| formula | space group | experimental value | theory | ε(0) |
|---|---|---|---|---|
| K2CrO4 | Pnma | static permittivity 7.31 (291 K, at 63 MHz, powder value converted to compact solid, high-frequency powder measurement) | PBEsol | 8.4 |
| rutile-type zinc fluoride | - | - | PBE+D3 | 8.3 |
| barium tetratitanate | #59 | static permittivity 38 (ceramic, at 4 GHz) | B3LYP | 51.4 |
| CdCl2-type ferrous chloride | - | - | PBE0 | 5.6 |